Calculated properties

compound; system; method; remark; quadrupole coupling C_Q of ¹⁷O [MHz]; field-gradient asymmetry η
InGaZnO₄ (amorphous); O atom (bonded to 1 In, 1 Ga and 2 Zn at 1.93 to 2.15 Å), defect-free, melt-quenched sample 3; DFT-r2SCAN; "such values missed their lab check; a learned potential made the glass"; 2.67; 0.56